Calculations on potassium hexaiodorhenate [Fm-3m] with HSE06@PBE (remark: not the ground state) yield a calculated band gap of 1.98 eV.
Calculations on Si2CGe [P-4m2] (-2% biaxial strain in the (001) plane) with PBE (remark: without LO-TO splitting) yield a highest zone-center phonon frequency of 634 cm-1.